First-principles data

Within r2SCAN, rhombohedral As2Ga5NSb2 in R3m, no. 160 is found to have a D(E) averaged from about 0.2 eV below to about 0.2 eV above EF of 0.116 states/eV per atom.
orthorhombic AuC4Nb8Sn3 in Imm2, no. 44 (under 3 GPa) was studied in r2SCAN, where its longest center-to-vertex distance in the C coordination polyhedron equals 2.201 Å and its dilatation ΔV/V equals -1.633 %.
Within HSE06, monoclinic Ga2In2STe5 in Cm, no. 8 is found to have a shortest S–X distance (X in the first shell) of 2.516 Å and a longest center-to-vertex distance in the S coordination polyhedron of 2.572 Å.
KVHFI2 in Pmmm was studied in TASK, where its D(E) averaged from about 0.2 eV below to about 0.2 eV above EF equals 0.587 states/eV per atom, its spin polarisation in the vicinity of the Fermi level equals 100 % and its largest local spin magnetic moment μ_spin equals 2.153 μB.